Computed values

SiF₂ on an amorphous SiO₂ film surface with [OH] = 4.1 nm⁻² (adsorbed as the whole molecule, 0.69 per square nanometre) was studied in r²SCAN+rVV10 (remark: one small patch, and a learned potential made the glass; the surface is metastable, as it has a lower form; at best metastable, as a reacted form is lower in r2SCAN+rVV10), where its distortion energy of the surface on adsorption equals 0.21 eV, its distortion energy of the adsorbate, E_dist,ads equals 0.10 eV, its interaction energy (E_int) of the distorted fragments, adsorbate and surface equals -1.18 eV, its ΔEc,nl on adsorption (nonlocal dispersion term) equals -0.14 eV, its change in vibrational zero-point energy (ZPE) due to adsorption equals 0.04 eV and its highest harmonic wavenumber of the adsorbate equals 794 cm⁻¹.

PH2(tBu) adsorbed on hydroxylated α-Al2O3(0001), with 15.3 bridging OH per nm² (adsorbed as the whole molecule, 0.73 per square nanometre) was studied in r²SCAN+rVV10, where its distortion energy of the surface on adsorption equals 0.03 eV, its distortion energy of the adsorbate, E_dist,ads equals 0.01 eV, its interaction energy (E_int) of the distorted fragments, adsorbate and surface equals -0.57 eV and its ΔEc,nl on adsorption (nonlocal dispersion term) equals -0.30 eV.

Within r²SCAN+rVV10, SiMe3(OH) adsorbed on bare Si(100), with buckled dimers (p(2×2)) (adsorbed as the whole molecule, 0.85 per square nanometre) (remark: at best metastable, as a reacted form is lower in r2SCAN+rVV10) is found to have a distortion energy of the surface on adsorption of 0.26 eV, a distortion energy of the adsorbate, E_dist,ads of 0.22 eV, an interaction energy (E_int) of the distorted fragments, adsorbate and surface of -1.85 eV and a ΔEc,nl on adsorption (nonlocal dispersion term) of -0.31 eV.